First-principles data

Within HSE, the I_C defect in 4H-silicon carbide in P63mc (Wyckoff 2b site, 4-fold coordinated by Si, mean neighbour distance 1.88 Å) (remark: this charge state isn't settled) is found to have a nearest-neighbour I–Si distance, charge state +3 of 2.40 Å, a Δr(I) from the lattice site, q = +3 of 0.02 Å, a nearest-neighbour I–Si distance, charge state +2 of 2.39 Å, a Δr(I) from the lattice site, q = +2 of 0.09 Å, a nearest-neighbour I–Si distance, charge state +1 of 2.40 Å and a Δr(I) from the lattice site, q = +1 of 0.09 Å.